1. Ca2HfTaSb4 (P2/m): HSEsol bulk modulus 68 GPa
2. Ta2HfSi6 (C222): PBEsol bulk modulus 180 GPa
3. Sr₃MgO (Pm-3m): PBEsol bulk modulus 34 GPa
4. Cu2CrAlO4 (C2/m): PET-OMat-S (machine-learned potential) bulk modulus 161 GPa